Calculated properties

DFT (r2SCAN) gives Ta2O5 in Cm a calculated density of 8.03 g/cm^3, a signed distance to the hull of all other phases (positive above) of 40 meV/atom and a cohesive energy per atom of 7.35 eV atom⁻¹. Measurements on Ta2O5 (phase not stated) find a density of 8.2 g/cm³ (given as specific gravity). Measurements on Ta2O5 (rhombic) find a cohesive energy of 7.1745 eV per atom (0 K).
DFT (r2SCAN) predicts that ZnHgSi2As4 in #82 has a calculated density of 5.68 g/cm^3, a signed distance to the hull of all other phases (positive above) of 28 meV/atom and a cohesive energy per atom of 3.00 eV atom⁻¹.